DFT results

Crystal & System & Method & Remark & Result \\
\hline
gas-phase dissociation MnMe(CO)4⁻ → Mn(CO)4⁻ + CH3 & - & ωB97M-V//ωB97X-D3(BJ) & not checked against measurements; far from the other functionals & dissociation energy at 0 K 2.17 eV \\
the reaction Al(acac)Cl2* → Al(acac)Cl* + Cl* on Al/Co-terminated CoAl(110) & acac: acetylacetonate & harmonic transition-state theory on r2SCAN+rVV10//rev-vdW-DF2 & the same calculation in rev-vdW-DF2 missed its lab check on barriers; the saddle has no imaginary mode on a rigid slab; the slab's lower magnetic state isn't used & log10 of the rate constant of the forward reaction in s⁻¹ at 200 °C 7.7; log10 of the rate constant of the forward reaction in s⁻¹ at 300 °C 8.5; log10 of the rate constant of the forward reaction in s⁻¹ at 400 °C 9.0; log10 of the reaction probability per gas-surface collision at 300 °C 0.0 \\
aqueous-phase dissociation according to [VO(H$_{3}$SiO$_{4}$)(OH)(H$_{2}$O)$_{3}$]⁺ ⇄ H⁺ + [VO(H$_{3}$SiO$_{4}$)(OH)$_{2}$] + 2 H$_{2}$O & ligand, in any protonation state: silicate & DLPNO-CCSD(T)/CBS//B3LYP-D4 plus ωB97M-V/SMD solvation with no outer waters and a literature proton hydration energy & the same calculation in ωB97M-V/SMD missed its lab check; the method's mean absolute error on like measurements is 4.4 log units & negative base-10 logarithm of the acid dissociation constant at 25 °C -7.2 \\
interstitial H in amorphous In-Ga-Zn oxide (In:Ga:Zn = 5:1:6) & charge +1, as a hydroxyl whose O is bonded to In at 2.18 Å, In at 2.22 Å, In at 2.55 Å, with the next O 2.31 Å from H & DFT-r2SCAN & a learned potential made the glass; this method's wavenumbers just missed their lab check & O-H stretching frequency in the harmonic approximation 3667 cm⁻¹; oxygen–hydrogen bond length 0.971 angstrom; net atomic charge of H from Bader analysis 0.58 e \\
molecular O$_{2}$ interstitial defect in amorphous InZnO (In/Zn = 1/1) & averaged over sites lining the voids & HISS & a learned potential made the glass; not checked against measurements, and a related check on crystals missed; the sites that gave a value needn't be typical & effective correlation energy U 0.41 eV \\
amorphous sp²-BN & one Xe atom, at the transition state in the bottleneck of one simulation cell, within a ring of 7 B and 7 N, centered 0.94 Å from the nearest atom of the unperturbed glass, shortest contact Xe···N 2.58 Å & r2SCAN+rVV10 & the glass is a bond-switching model; bonds of the glass change & Bader atomic charge Q(Xe) 0.08 e; largest atomic displacement u$_{max}$ (glass atoms only) 1.81 angstrom; glass strain energy 4.06 eV; strain energy still stored in the matrix after removal of the gas species 2.06 eV \\
tetragonal (P42/nmc) ZrO2 with Y on 6.25% of the cation sites and compensating vacancies on 1.56% of the O sites & clamped to the polar phase's (001) plane at +1% biaxial strain, in its own lowest orientation, one quasi-random Zr30Y2O63 cell & DFT-r2SCAN & the same calculation in r2SCAN+rVV10 missed its lab check; the tetragonal cell is distorted, and is tetragonal only on average & mean static relative permittivity at constant strain 42.5; clamped static out-of-plane κ for a fourfold axis lying in the film plane 44.0; lowest principal static dielectric constant at constant strain 18.8; intermediate principal static κ at fixed strain 35.1; maximum principal value of the clamped static dielectric tensor (constant strain) 73.4 \\
amorphous multicomponent oxide with In, Ga and Zn cations in a mole ratio of 2:1:1 & O atom (bonded to 1 In and 2 Ga; 3.46 Å from the defect) at an O vacancy (charge 0; the missing O was bonded to 3 In and 1 Ga; nearest metals In at 1.8 Å, Ga at 1.9 Å, In at 2.6 Å, In at 3.4 Å and In at 3.6 Å) & DFT-r2SCAN & not checked against measurements; a learned potential made the glass; with the core hole its sign may differ & O 1s binding energy shift in the initial-state approximation, relative to the O mean in the pristine film 0.25 eV; initial-state O 1s core-level binding energy shift relative to the same atom in the defect-free structure 0.10 eV \\